Simulation summary

At the DFT (LDA) level, tetragonal TiNb$_{2}$PtCu$_{6}$ (space group P4mm, no. 99) shows a mean atomic volume of 13 Å3/atom.